Calculated properties

1. monoclinic Rb$_{2}$Cu$_{2}$HfSe$_{4}$ (space group No. 12): r²SCAN+rVV10 nearest neighbours (Cu–Se) 2.44 Å, nearest neighbours (Hf–Se) 2.69 Å, nearest neighbours (Rb–Se) 3.34 Å
2. monoclinic C$_{6}$H$_{5}$ClN$_{2}$O (space group No. 14): r²SCAN with spin–orbit coupling valence spin splitting 0.00 meV, valence spin splitting coefficient α 0.00 eV Å, conduction spin splitting 0.00 meV, conduction spin splitting coefficient α 0.00 eV Å
3. monoclinic Na$_{3}$La$_{2}$NpSe$_{6}$ (space group No. 12): r²SCAN+rVV10 nearest neighbours (Np–Se) 2.95 Å, nearest neighbours (La–Se) 3.00 Å, nearest neighbours (Na–Se) 3.04 Å
4. Rb6MnTe4 (space group P63mc): r²SCAN+rVV10 electrons per atom (filled shells, Rb 4p) 6.0, band centre from the valence band top (filled shells, Rb 4p) -11.29 eV, electrons per atom (filled shells, Mn 3d) 5.4, band centre from the valence band top (filled shells, Mn 3d) -2.59 eV, electrons per atom (filled shells, Te 5s) 1.8, band centre from the valence band top (filled shells, Te 5s) -9.41 eV